- Sr3Ga2O6 in P2_1: r2SCAN+rVV10 enthalpy of formation -2.7 eV per atom
- ordered Hf0.5Ti0.5Pd3 in P6_3/mmc: r2SCAN meta-GGA enthalpy of formation -0.8 eV per atom
- Y2HfCu4Ge4 in Imm2: r2SCAN meta-GGA enthalpy of formation -0.6 eV per atom
- NaGaSiO4 in Pna2_1: r2SCAN meta-GGA enthalpy of formation -2.5 eV per atom
- NiZn4 in I4/m: r2SCAN meta-GGA enthalpy of formation -0.1 eV per atom
- CuSbSe in C2/m: r2SCAN+rVV10 enthalpy of formation 0.0 eV per atom
- Pb8Zr7VO24 in Pm-3m: r2SCANh enthalpy of formation -2.6 eV per atom
- Gd(SH)S in R-3m: r2SCAN+rVV10 enthalpy of formation -1.5 eV per atom
- FeBi2 in I4/mcm: r2SCAN meta-GGA enthalpy of formation 0.4 eV per atom
- Ca3FeAlSi3O12 in Ia-3: r2SCAN+U enthalpy of formation -3.2 eV per atom
- Cu2ZnSnTe2Se2 in P1: r2SCAN+rVV10 enthalpy of formation -0.3 eV per atom
- CsGe26Te27 in Fm-3m, spin polarization neglected: HSEsol enthalpy of formation 0.0 eV per atom
- Ti4CuN2 in Cmcm: r2SCAN+rVV10 enthalpy of formation -1.3 eV per atom
- BaSrYWO6 in P-1: r2SCAN+rVV10 enthalpy of formation -3.2 eV per atom
- Er6MnBi2 in P-62m: r2SCAN meta-GGA enthalpy of formation -0.5 eV per atom
- ordered Mg0.875Zn0.125SbF5 in P1: r2SCAN meta-GGA enthalpy of formation -3.0 eV per atom